Simulation summary

Compound & Symmetry & Method & Surface energy γ [J/m2] \\
\hline
Cs$_{2}$CaI$_{4}$(110) surface & I4/mmm, tetragonal & r²SCAN+rVV10 & 0.2 \\